DFT results

When Pd4Se7S in P3m1, trigonal is calculated with HSE06+D3(BJ), the density of states within about 0.4 eV of the Fermi level is 0.284 states/eV per atom.

When SrCa3Pt2Pd in R3m is calculated with LDA, the density of states within about 0.4 eV of the Fermi level is 0.321 states/eV per atom.